Calculated properties

near-interfacial V_O defect with one H atom added, a-ZrO2 on a-Al2O3 (0.1 Å into the a-Al2O3 from interface 1) was studied in hybrid DFT (HSE06) (remark: one site in one model; not checked against measurements), where its Eb(H) at constant q = +1 (vs. free H atom, Eb > 0 means bound) equals 3.56 eV and its Eb(H) at constant q = 0 (vs. free H atom, Eb > 0 means bound) equals 2.48 eV.
an O-vacancy–H complex near the interface of HfO2 on SiO2 on Si(001) (model 2) (depth 1.0 Å into a-SiO2 above interface 1, the upper Si(001) face) was studied in DFT (r2SCAN) (remark: one site in one model; not checked against measurements), where its Eb(H) at constant q = 0 (vs. free H atom, Eb > 0 means bound) equals 2.30 eV, its binding energy relative to an isolated H atom with the Fermi level at the Si valence band maximum (positive = bound) equals 2.45 eV, its E_bind (isolated H atom reference, EF = EV + Eg/2 of Si, > 0 if bound) equals 2.30 eV and its binding energy Eb with respect to a free H atom (EF at the Si CBM, Eb > 0 if bound) equals 2.30 eV.